DFT-HSE06 predicts that a neutral missing silver atom (v_Ag) in AgS2 (#205) (periodic cell with 24 atoms) has a D(E) averaged from about 0.4 eV below to about 0.4 eV above EF of 0.343 states/eV per atom.